Computed values

With PET-OMAD-S (machine-learned potential), we obtain for monoclinic Ti3Nb3Ta2C6 (space group #6) a shear modulus (VRH average) of 126.7 GPa, an aggregate Young's modulus Y (VRH) of 322.4 GPa, a highest zone-center phonon frequency of the computed cell of 742.6 cm-1, a ΔE_mix vs. Cmcm Ti3TaC3 and Cmcm Nb3TaC3 of -19.00 meV atom⁻¹, a Poisson's ratio (Voigt–Reuss–Hill average) of 0.273 and a longitudinal wave velocity of the polycrystalline aggregate of 6.886 km s⁻¹.
Calculations on hexagonal HfZrGe (space group #189) with MACE-MPA-0 (machine-learned potential) yield a shear modulus (VRH average) of 64.12 GPa, an aggregate Young's modulus Y (VRH) of 165.9 GPa, a C11 of 214.0 GPa, a C12 of 100.2 GPa, a C13 of 100.2 GPa and a C33 of 182.0 GPa.
Calculations on tetragonal InN (indium mononitride) (space group #136) with r2SCAN yield a shear modulus (VRH average) of 47.45 GPa, an aggregate Young's modulus Y (VRH) of 126.9 GPa, a C11 of 165.9 GPa, a C12 of 98.66 GPa, a C13 of 104.0 GPa and a C33 of 244.4 GPa.
Calculations on monoclinic Zn3CdHg6S2Te8 (space group #8) with Stillinger-Weber (force field) yield a shear modulus (VRH average) of 17.27 GPa, an aggregate Young's modulus Y (VRH) of 46.28 GPa, a highest zone-center phonon frequency of the computed cell of 394.8 cm-1, a Poisson's ratio (Voigt–Reuss–Hill average) of 0.340, a longitudinal wave velocity of the polycrystalline aggregate of 3.151 km s⁻¹ and a polycrystalline shear wave velocity of 1.550 km s⁻¹.
Calculations on orthorhombic Ti3MoIr2 (space group #65) with PET-MAD-S 1.6 (machine-learned potential) yield a shear modulus (VRH average) of 83.95 GPa, an aggregate Young's modulus Y (VRH) of 218.9 GPa, a Poisson's ratio (Voigt–Reuss–Hill average) of 0.304, a longitudinal wave velocity of the polycrystalline aggregate of 5.108 km s⁻¹, a polycrystalline shear wave velocity of 2.713 km s⁻¹ and a Debye temperature from elastic constants of 364.8 K.
Calculations on orthorhombic Y2Pt10Al3Ga (space group #38) with PET-OMAD-S (machine-learned potential) yield a shear modulus (VRH average) of 72.40 GPa, an aggregate Young's modulus Y (VRH) of 191.7 GPa, a highest zone-center phonon frequency of the computed cell of 372.2 cm-1, a ΔE_mix vs. I4/mmm YPt5Al2 and I4/mmm YPt5Ga2 of 0.830 meV atom⁻¹, a Poisson's ratio (Voigt–Reuss–Hill average) of 0.324 and a longitudinal wave velocity of the polycrystalline aggregate of 4.275 km s⁻¹.
Calculations on tetragonal BeCu2Br4 (space group #121) with PET-MAD-S 1.6 (machine-learned potential) yield a shear modulus (VRH average) of 11.67 GPa, an aggregate Young's modulus Y (VRH) of 30.77 GPa, a C11 of 37.15 GPa, a C12 of 16.97 GPa, a C13 of 28.03 GPa and a C33 of 44.77 GPa.
With PBEsol, we obtain for rhombohedral Li3WO3F3 (space group #146) a shear modulus (VRH average) of 35.22 GPa, an aggregate Young's modulus Y (VRH) of 89.44 GPa, a C11 of 120.3 GPa, a C12 of 41.55 GPa, a C13 of 33.07 GPa and a C33 of 126.8 GPa.